Simulation summary

Zn2Co2N (P4/mmm)
functional: r²SCAN+rVV10
remark: doubtful: the cell and its end members may not have kept one structure
energy of mixing from Co4N and Zn4N in the Pm-3m structure: -72.46 meV/atom